Computed values

According to transition-state theory on rev-vdW-DF2//r2SCAN+rVV10 (no better than guessing on published processes), the initial uptake of trimethylaluminium after the inhibitor acetic acid (100 Pa; a full layer wherever it stays) on bare Cu(111) vs. a-Al2O3 (7.2 OH/nm²) (at 10 Pa precursor) (remark: this method missed its lab check on sticking probabilities; first steps on ideal surfaces, not a film's selectivity; one patch of a glass that a learned potential made; the limits are for a further step that takes 1 s or no time; the slab has a lower form; this approach missed its lab check on selectivity; uptake on Al2O3 is rough; uptake on Cu(111) is rough) has a log10 uptake-rate ratio, Cu(111) over Al2O3, at 350 °C (lower bound) of 1.6 and a maximum log10 ratio of uptake rates, Cu(111) over Al2O3, at 350 °C (upper bound) of 7.7.